First-principles data

Si4CGe3 [Pm], S substituting for C (site 2 of 2), 1 in 4 by LDA -> substitution energy -1.71 eV
chalcopyrite As2BeSi, neutral Si vacancy, 32-atom cell, from the pure elements by r2SCAN (remark: doubtful: the cell, or its vacuum, may be too small for this result) -> E_f 2.77 eV
Ga2AlB2P5 [R3m] by PBE -> unit-cell edge length a 3.623 Å, cell length c 45.08 Å, mass density 3.334 g/cm3, average nearest-neighbour interatomic distance 2.148 Å, minimum nearest-neighbour distance 1.961 Å
HfO4V (100) [Cmmm], 6.5 Å film by PBEsol -> largest atomic spin magnetic moment 1.019 μ_B
SnCuO2 [P4mm] by optB88-vdW (remark: doubtful) -> density of states N(E) averaged over approximately EF ± 0.4 eV 0.428 states/eV per atom
As2Ga2InP (11-20) [P3m1], 8.1 Å film by PBEsol -> average nearest-neighbour interatomic distance 2.419 Å, film thickness measured between the outermost atomic centers 7.092 Å, minimum nearest-neighbour distance 2.319 Å
TiSSe [P3m1] by PBE+D3(BJ) -> density of states N(E) averaged over approximately EF ± 0.2 eV 0.253 states/eV per atom, mean Fermi speed 3.674 10⁵ m/s
Al2NP [P3m1] by HSE06 -> calculated minimum direct band gap 0.285 eV